Computed values

PBEsol predicts that In₄LaZn₂ (space group Cmmm, No. 65) has a ρ of 7.55 g cm⁻³ and a N(E_F) of 0.49 per eV per atom.
r2SCAN predicts that Heusler BiHoPd₂ has a ρ of 12.04 g cm⁻³, a ΔE vs. competing phases of 113 meV atom⁻¹ and a N(E_F) of 0.26 per eV per atom.
r2SCAN gives BaCa₂O₅Ti (space group Immm, No. 71) a mean atomic volume of 13.8 Å3/atom.
r2SCAN gives FeIr7 (space group P4/mmm) a ρ of 20.84 g cm⁻³, a ΔE vs. competing phases of 37 meV atom⁻¹, an E_coh per atom of 6.85 eV/atom and a N(E_F) of 0.81 per eV per atom.
r²SCAN+D4 gives MoSe₄W (space group P-6m2, No. 187) a closest approach in energy of the top valence band to the next lower band around the VBM of 0.19 eV, a smallest principal effective mass of holes of 0.86 m₀, a hole effective mass in the heaviest direction of 1.38 m₀, a VB1–VB2 splitting at the VBM of 0.75 eV and a hole effective mass averaged in the layer plane of 0.86 m₀.
r2SCAN predicts that La2RhPtP2 (space group P-6m2) has a magnetization M of 0.00 μB per atom.
G0W0@r²SCAN (with r²SCAN's spin-orbit coupling added) gives Al₂BaBr₆Te (space group P1, No. 1) a computed minimum direct band gap (G0W0+SOC) of 5.64 eV and a computed offset of the smallest direct gap above the band gap in G0W0 with SOC of 0.02 eV.
r2SCAN gives B₄Hf₄Sn₃ (space group R3m, No. 160) an intrinsic (phonon-limited) resistivity along the easy transport direction at 300 K of 7.85 μΩ-cm, an electrical resistivity anisotropy ratio (max/min) of 6.24, a phonon-limited resistivity at 77 K from the Ziman formula (r2SCAN) of 1.78 μΩ-cm, a temperature coefficient of resistivity (TCR) due to electron-phonon scattering at 300 K, calculated with r2SCAN of 0.381 % per K, a τ_Drude (300 K, r2SCAN) of 20.3 fs and an intraband plasma energy at the r2SCAN level of 4.70 eV.
In experiments on Ag2HgI4 (tetragonal, I-4), the density is 6.1 g/cm³. r2SCAN gives Ag₂HgI₄ (space group P2₁/m, No. 11) a ρ of 5.77 g cm⁻³ and an E_coh per atom of 1.89 eV/atom.
In the lab, HgS (sphalerite, F-43m) shows an electron mass of 0.045 m_e. r2SCAN predicts that cinnabar (HgS) (space group P3221) has an electron effective mass of 0.58 m₀.
r²SCAN+rVV10 gives orthorhombic S₂Si an electron density-of-states effective mass of 1.47 m₀, a m*_e along the lightest axis of 0.72 m₀, a heaviest principal electron mass of 1.33 m₀, an energy separation to the next conduction band at the CBM of 1.21 eV, a m*_DOS,h of 3.13 m₀ and a smallest principal effective mass of holes of 1.19 m₀.
r²SCAN+D4 predicts that MoNO3(AsO4) (space group C2) has a ρ of 3.44 g cm⁻³ and a ΔE vs. competing phases of 124 meV atom⁻¹.
r2SCAN gives B19 IrW (space group Pmma, No. 51) a magnetization M of 0.00 μB per atom.
HSE06 predicts that AgLuS₃Zn (space group R3m, No. 160) has a computed bandgap of 2.42 eV.
r2SCAN predicts that SbAsO4 (space group P21/m) has a ρ of 4.72 g cm⁻³, a ΔE vs. competing phases of 21 meV atom⁻¹ and an E_coh per atom of 4.17 eV/atom.
HSE06 gives Ca3SiH2 (space group Cmcm) a computed minimum direct energy gap of 0.82 eV, a ρ of 2.04 g cm⁻³ and a ΔE vs. competing phases of 25 meV atom⁻¹.